Simulation summary

formula & space group & measured & functional & calculated band gap Eg [eV] \\
\hline
GaAlB2As4 & Amm2, no. 38 & - & HSE06 hybrid DFT & 1.28 \\
2H-molybdenum ditelluride & P63/mmc, no. 194 & band gap 1.04 eV (unstrained, layered flake in photodetector) & evGW0@PBEsol & 0.99 \\